[LAK on r2SCAN geometries] low-density amorphous InGaZnO4 (5.24 g/cm³), O atom (bonded to 1 In and 2 Ga at 1.83 to 2.17 Å), melt-quench model no. 7, without defects (remark: such values missed their lab check; a learned potential made the glass; the sign means little, as η is near 1): C_Q (e²qQ/h) of ¹⁷O = -4.51 MHz